Calculated properties

Within r2SCAN+D3(BJ), AlGa3TeSe2S (Pm, #6) is found to have a mean electron effective mass of 0.29 electron masses. Cd3ZnSe2Te2 (R3m, #160) was studied in DFT (LDA), where its lowest optical phonon at the zone centre (negative if imaginary) equals 26.89 cm⁻¹. Within hybrid DFT (HSE06), Sr2La2Ag2SeS5 (Cm, #8) is found to have a calculated band gap of 1.99 eV. Within DFT (r2SCAN), Si5C3 (I-42m, #121) (uniaxial strain ε = -1.5% along [001]) is found to have an energy relative to the unstrained cell of 2.172 meV/atom and a uniaxial stress, positive in tension of -3.665 GPa.